formula & symmetry & case & expt. & method & remark & result \\
\hline
CaMg9Si10As20 & C2 & - & - & DFT-r2SCAN & - & calculated energy band gap 1.49 eV \\
ScAg$_{2}$In & Fm-3m & (111) surface plane & - & DFT-r2SCAN & perhaps lowered by a distortion & specific surface energy 1.25 J/m² \\
Na$_{2}$Sc$_{3}$Cu$_{4}$Sn$_{4}$ & R-3m & - & - & r²SCAN+rVV10 & - & theoretical density 5.73 g/cc; formation energy with respect to competing phases 67 meV atom⁻¹; E$_{coh}$ per atom 3.91 eV atom⁻¹; DOS at E$_{F}$ 0.26 per eV per atom \\
Ni$_{3}$Ga$_{2}$Al & P-3m1 & - & - & DFT-r2SCAN & - & atomic volume 11.8 Å³/atom \\
Re$_{5}$CN & P-6m2 & - & - & DFT-r2SCAN & - & atomic volume 11.9 Å³/atom \\
ScH2Br & P-6m2 & - & - & DFT-r2SCAN & - & bulk elastic modulus 33 GPa \\
LiGd$_{2}$SiB$_{3}$O$_{10}$ & P2$_{1}$ & - & - & DFT-HSE06 & - & calculated energy band gap 6.83 eV \\
CdTe & Pbca & - & CdTe (cubic, F-43m): density 5.86 g/cm³; CdTe (β, F-43m): cohesive energy 2.08 eV per atom (298 K) & r²SCAN+rVV10 & - & theoretical density 5.70 g/cc; formation energy with respect to competing phases 53 meV atom⁻¹; E$_{coh}$ per atom 2.38 eV atom⁻¹ \\
CsRe8Te8Se8Cl31 & P1 & - & - & HSE06+D3 & - & theoretical density 4.81 g/cc \\
MnCoP & Pnma & (210) surface plane, slab: large & - & DFT-r2SCAN & - & C adsorption energy (r2SCAN) 3.56 eV; O adsorption energy (r2SCAN) -0.32 eV; E$_{ads}$(C) − E$_{ads}$(O) (r2SCAN) 3.88 eV \\
Zr4C3N & Pm-3m & - & - & DFT-r2SCAN & - & theoretical density 6.72 g/cc; formation energy with respect to competing phases -1 meV atom⁻¹; E$_{coh}$ per atom 7.58 eV atom⁻¹; DOS at E$_{F}$ 0.19 per eV per atom \\
CoNiB$_{2}$ & Amm2 & (110) surface plane & - & DFT-r2SCAN & - & specific surface energy 1.93 J/m² \\
Hf$_{4}$Cu$_{3}$Bi & I4/mmm & - & - & DFT-r2SCAN & - & ΔH$_{f}$ -0.16 eV atom⁻¹ \\
LiRh4In3Ga2 & Cmmm & - & - & DFT-r2SCAN & - & bulk elastic modulus 139 GPa \\
Y$_{2}$Sc$_{2}$O$_{4}$(OH)$_{2}$Se & P6$_{3}$/mmc & - & - & vdW-DF-cx & - & ΔH$_{f}$ -2.85 eV atom⁻¹ \\
Hf$_{4}$Pb$_{2}$C$_{3}$ & R-3m & - & - & DFT-r2SCAN & - & atomic volume 17.5 Å³/atom \\